Simulation summary

intermetallic Mn2FeNi (space group Pmm2, orthorhombic)
functional: MACE-MPA-0 (machine-learned potential)
bulk modulus B: 154 GPa

RbCaSbCl6 (space group P312, trigonal)
functional: r2SCAN
ΔE_f: -1.88 eV per atom